| Formula | Space group | Case | Functional | Remark | Result |
|---|---|---|---|---|---|
| the reaction SiHCl2* → SiCl2* + H* on Ni(111) | - | - | rev-vdW-DF2 | the saddle is mainly another motion than the bond's breaking | stretched Si-H bond length in the TS geometry (bond breaking) 1.50 angstrom; imaginary frequency of the transition state (magnitude, rigid slab) 27 cm⁻¹; net atomic Bader charges summed over the adsorbate in the transition state -0.04 e; zero-point vibrational energy correction to the forward reaction barrier -0.01 eV |
| non-crystalline In–Ga–Zn oxide with [In]:[Ga]:[Zn] = 2:1:1 | - | In atom (bonded to 6 O; to 5 O without the defect; 3.48 Å from the defect) at interstitial H (charge -1; as H on metal; nearest metals In at 1.8 Å, In at 2.3 Å, Zn at 2.4 Å, Zn at 3.0 Å and Zn at 3.1 Å) | r2SCAN meta-GGA | not checked against measurements; a learned potential made the glass; usually not the lowest form at this charge; without the cell's charged background, about 0.2 eV higher per unit of positive charge; with the core hole its sign may differ | In 1s binding energy shift in the initial-state approximation, relative to the In mean in the pristine film -0.08 eV; In 1s binding energy shift in the initial-state approximation, relative to the same atom without the defect -0.50 eV |
| cuprite Cu₂O | - | V_O–Hᵢ complex, charge +1, D2d but nearly Td symmetry, local vibrational mode: the highest of 2, 2-fold degenerate | r2SCAN meta-GGA | the H fills the vacancy | H→D isotope shift of the defect's harmonic vibrational frequency -379.3 cm⁻¹; harmonic H/D frequency ratio with the defect's H replaced by D 1.404 |
| the gas-phase reaction Ru(dmbd)(CO)2 + SiH3NHSiH3 → RuH(N(SiH3)2)(dmbd)(CO)2 | - | second reactant: a molecular model of an imide bridge; surface modeled: silicon nitride; dmbd: 2,3-dimethylbutadiene | ωB97M-V//ωB97X-D3(BJ) | not checked against measurements | 298 K activation enthalpy for the singlet channel measured from the separated-reactant asymptote 48.5 kJ/mol |
| dried amorphous SiO₂ substrate with exposed, strained silicon sites and 1.4 × 10¹⁴ free OH groups per cm² | - | Si atom (in H5Si2; bonded to 2 H and Si, and to O of the surface) of reacted Si2H6 (split into H5Si2 (on O) and H (on Si)), at a coverage of 0.69/nm² | r²SCAN+rVV10 | one small patch, and a learned potential made the glass; the surface is metastable, as it has a lower form; other products may be lower | bond distance R(Si–H) 1.49 angstrom; Si–Si bond length 2.33 angstrom; length of the Si-O bond to the substrate 1.65 angstrom; height above the topmost non-hydrogen atom of the adsorbate-free surface 0.5 angstrom |
| surface-bound NbI₃ on silicon-terminated NbSi₂(10-12) | - | - | detailed balance with unit sticking on RPBE//rev-vdW-DF2 | the same calculation in rev-vdW-DF2 missed its lab check on binding energies; the surface itself rearranges | log10 k_des (s⁻¹) at 200 °C -16.6; log10 k_des (s⁻¹) at 300 °C -10.4; log10 k_des (s⁻¹) at 400 °C -6.1 |
| gas-phase dissociative ionization e⁻ + InH2(NHtBu) → InH2 + NHtBu⁺ (rearranged) + 2 e⁻ | - | - | CCSD(T)//ωB97X-D3(BJ) | not checked against measurements | 0 K thermochemical limit for the reaction 8.16 eV |
| GaAs(110) surface terminated by one OH per top-layer Ga and one H per top-layer As | - | reaction O-H* + SiMe3(NMe2) → O-SiMe3* + HNMe2 (first ligand exchange), cell cross-section 1.35 nm² parallel to the surface | r²SCAN+rVV10 | this method missed its lab check on barriers | barrier height referenced to the adsorbed state 0.78 eV; E_TS − E(separated reactants) 0.03 eV; barrier for the back reaction of the adsorbed products 1.47 eV; overall barrier height, largest energy difference between any state and a later, higher one, counting desorption 0.78 eV |
| zinc blende BN | - | V_B–V_N complex, charge +2, spin 1, about C3v symmetry, nucleus: B with 4 N at 1.56 to 1.57 Å, 3.86 Å from the atom with the most spin, mean of 6 alike | HSE06 hybrid DFT | in a test radical the isotropic part was over 25% off the all-electron value | smallest-magnitude ¹¹B A-tensor principal component 0.16 MHz; middle ¹¹B hyperfine tensor eigenvalue (ordered by magnitude) 0.23 MHz; principal ¹¹B hyperfine coupling constant with the largest absolute value 1.41 MHz; core polarisation term of the ¹¹B isotropic HFCC -0.20 MHz |
| an N vacancy near the interface of Si3N4 on the polar faces of Al0.25Ga0.75N | - | 4.0 Å into the amorphous Si3N4 from interface 2, the N face, (000-1), of Al0.25Ga0.75N against Si3N4, at a site bonded to 3 Si | r2SCAN meta-GGA | one site in one model; shallow levels aren't counted; the defect moves or rebonds away from this site | charge state with minimum formation energy at the Al₀.₂₅Ga₀.₇₅N VBM 3 e; stable charge state at the CBM of Al₀.₂₅Ga₀.₇₅N -1 e |
| 4H-SiC | - | point defect Cr_Si, k configuration on the Si sublattice, M(q = -1) = 3 μ_B, M(q = -2) = 4 μ_B | DD-r²SCAN | - | mass-weighted structural difference ΔQ = (Σ m_i ΔR_i²)^½ between charge states -1 and -2 0.67 amu^½ Å; max. atomic displacement, -1/-2 0.09 angstrom |
| gas-phase dissociative electron attachment e⁻ + Sn(nBu)Cl2 → SnCl2⁻ + nBu | - | - | B2GP-PLYP-D3(BJ)//ωB97X-D3(BJ) | not checked against measurements | 0 K thermochemical limit for the reaction -0.70 eV |
| F on O's site in amorphous In-Zn oxide (In:Zn = 5:1) | - | at an O site originally bonded to In at 2.08 Å, In at 2.17 Å, In at 2.28 Å, In at 2.29 Å | HISS | a learned potential made the glass; not checked against measurements; one site in one model; in a larger cell the conduction band may take its electrons | (+1/−1) thermodynamic transition level below the conduction band edge -0.58 eV |
| V_Al at the fcc Al(311) surface | - | without surface reconstruction | GGA-PBEsol | not checked against measurements | formation energy relative to the bulk 0.22 eV |
| alpha-Zr | P6₃/mmc | - | PBEsol + Boltzmann transport with electron-phonon scattering | the same calculation in r2SCAN missed its lab check on Hall coefficients for a constant mean free path | low-field ordinary Hall constant at 295 K for a field applied along the a direction (positive if hole-like) -2.15 ×10⁻¹⁰ m³/C; ordinary Hall coefficient R_0 in the low-field limit (T = 295 K, H ∥ c, negative for electrons) 3.93 ×10⁻¹⁰ m³/C; ordinary Hall coefficient R_0 in the weak-field limit at 295 K, averaged over directions (negative for electron-like carriers) -0.123 ×10⁻¹⁰ m³/C |
| gas-phase dissociative ionization e⁻ + CoH(chd) → CoH⁺ + chd + 2 e⁻ | - | chd: 1,3-cyclohexadiene | B2GP-PLYP-D3(BJ)//ωB97X-D3(BJ) | not checked against measurements; spin-contaminated | 0 K thermochemical limit for the reaction 9.33 eV |
| reaction WF₆* + SiH₃* → WF₅* + SiH₃F* on the Si-terminated tetragonal WSi₂(112) surface | - | - | RPBE//rev-vdW-DF2 | only an estimate, as no saddle converged | transition-state energy relative to the separately adsorbed reactants 0.69 eV |
| cyclo[CH2CH2CH2CH2CH] adsorbed on Co(0001) | - | - | RPBE//rev-vdW-DF2 | the same calculation in rev-vdW-DF2 missed its lab check | formation energy relative to CH₄(g) and H₂(g) 5.47 eV |
| Ta₂N (tantalum nitride) | P-31m | vacancy-mediated migration of tungsten, substituting for Ta, as a complex with a vacant Ta site | PBEsol on r²SCAN geometries | not checked against measurements; activation energies built on it missed their lab check | in-plane migration barrier, (001) plane 3.82 eV; upper bound on the barrier to 3D long-range migration, E_m 4.26 eV; E_saddle,max (solute hops) − E_min (solute–vacancy pair) 3.82 eV |
| SiCl adsorbed on Mo(111) | - | 1.2 nm² of surface per periodic cell | optB88-vdW//rev-vdW-DF2 | at best metastable in rev-vdW-DF2 | mean formation energy per adsorbate at 9.2 per nm², referenced to SiH₄(g), HCl(g) and H₂(g) -2.39 eV; mean formation energy per adsorbate at 11.6 per nm², referenced to SiH₄(g), HCl(g) and H₂(g) -1.96 eV |
| amorphous Ga-Zn-O with Ga:Zn = 1:2 | - | O atom (bonded to 1 Ga and 2 Zn; to 1 Ga and 3 Zn without the defect; 3.97 Å from the defect) at an O vacancy holding two H (charge 0; as two H on metals; the missing O was bonded to 2 Ga and 1 Zn; nearest metals Ga at 1.8 Å, Zn at 2.0 Å, Zn at 2.5 Å, Zn at 2.6 Å and Zn at 3.5 Å) | HSE06 on r²SCAN geometries | such values missed their lab check; a learned potential made the glass; includes a lasting rearrangement of the glass | ¹⁷O quadrupolar coupling constant C_Q 4.62 MHz |
| Cl–Kr pair (neutral atoms, isolated) | - | lowest electronic state found, classical scattering, repulsive part of the potential, vs. center-of-mass energy | scalar-relativistic MP2 | not checked against measurements | cross section for momentum transfer at an energy of 100 eV 4.10 Å²; cross section for momentum transfer at an energy of 300 eV 2.40 Å²; cross section for momentum transfer at an energy of 1000 eV 1.14 Å² |
| W (110), bare | - | reaction HfCp2Me2 → Hf(C5H5)2Me* + Me* (HfCp2Me2 = bis(cyclopentadienyl)dimethylhafnium) at a full inhibitor layer of trimethoxy(propyl)silane (bound by Si(nPr)(OMe)3 → SiC5H13O2* + CH2O* + ½ H2; 2.0 per nm²), less one molecule per cell,, cell footprint 1.48 nm² | rev-vdW-DF2//r²SCAN+rVV10 | not checked against measurements; from a constrained structure, not a true saddle; the reference layer relaxed to a lower form; the true top may be higher | energy of the transition state with respect to the separated reactants -0.13 eV; surface reaction barrier starting from the adsorbed state 1.41 eV; ΔE_TS, inhibited minus uninhibited surface, each at its best site 1.75 eV |
| Lu-Rh-Sn compound LuRhSn | P-62m | r2SCAN-relaxed structure | r²SCAN with spin–orbit coupling + Boltzmann transport with a constant mean free path | the same calculation in r2SCAN missed its lab check | effective carrier density derived from the magnitude of the averaged Hall coefficient at 295 K 1.97 ×10²² cm⁻³; Hall mobility at 295 K divided by the mean free path in nm 1.75 cm²/Vs |